Computed values

We ran rev-vdW-DF2 on a bilayer of α-In2Se3-type Al2Se3 (fourfold side down) on α-In2Se3-type Al2Se3 (fourfold side up) in AcBbA BcCaB stacking (sites lettered from the bottom, anions in capitals) (remark: not checked against measurements; sensitive to the choice of valence shells) and found that its interlayer spacing between the facing atomic planes is 3.288 Å.